1. rhombohedral hafnium zirconium nitride HfZr4N5 (R-3m, rhombohedral), B on the N site (site 3 of 3), doped with 20% boron: DFT (PBEsol) density of electronic states g(E) within roughly 0.4 eV on either side of the Fermi level 0.344 states/eV per atom
2. Sc3In2GaN6 (C2/m): DFT (PBE) m_e* 0.07 m_0
3. N-melilite La2Si3N4O3 (100) surface, 7.8 Å thick film: HSE03 EA 1.88 eV
4. W2Ag (P-3m1): EAM (force field) volume per atom 17.0 A^3/atom
5. orthorhombic Sn2Si3CGe4 (Imm2, orthorhombic): DFT (PBE) volume per atom 22.0 A^3/atom
6. ScCuSi (P-62m): DFT (PBEsol) volume per atom 15.1 A^3/atom
7. orthorhombic hafnium titanium silicide HfTiSi2 (Pmc2_1, orthorhombic): DFT (PBEsol) formation energy from the elements -0.85 eV/atom
8. rhombohedral strontium cadmium iridium oxide Sr3CdIrO6 (R-3c, rhombohedral), Fe on the Ir site, 1 out of 4: DFT-LDA maximum atom-resolved spin moment 1.621 μB
9. tetradymite-type Sb2SeTe2, freestanding sheet, 2-layer-thick film: HSE03 ionisation energy 4.88 eV
10. FeSi-type CrSi (001) surface, 6.8 Å thick film: DFT (PBE) (remark: doubtful) E_vac − E_F 4.28 eV; vs experimental value: CrSi (P213): work function 3.47 eV (298 K)
11. hexagonal hafnium zirconium tantalum nitride Hf2ZrTa3N6 (10-10) surface (P-62m, hexagonal), 4.6 Å thick film: DFT (PBE) density of electronic states g(E) within roughly 0.2 eV on either side of the Fermi level 0.729 states/eV per atom
12. triclinic hafnium zirconium titanium nitride HfZr2Ti3N6 (P1, triclinic), neutral Ti vacancy (site 1 of 3), 36-site supercell, all Δμ = 0 relative to the elemental phases: optB88-vdW (remark: doubtful: it includes the strain energy of another functional's geometry) E_f 2.91 eV
13. trigonal Al6SbAs5 (10-10) surface (P31m, trigonal), 12.2 Å thick film: PET-OMat-S+D3(BJ) (machine-learned potential) surface energy per unit area 0.86 J/m²
14. zirconium platinum selenide ZrPt3Se8, freestanding sheet: PET-MAD-S 1.6 (machine-learned potential) formation energy from the elements -0.63 eV/atom
15. In3Al2P2As3 (Cm): DFT (PBEsol) directionally averaged hole effective mass (harmonic mean) 0.149 m_0, Hill shear modulus 33.59 GPa, VRH Young's modulus 86.26 GPa, isotropic Poisson ratio (VRH) 0.284, empirical Vickers hardness estimate 5.072 GPa
16. LaPrZn6Si4 (P6/mmm): DFT (PBEsol) formation energy from the elements -0.20 eV/atom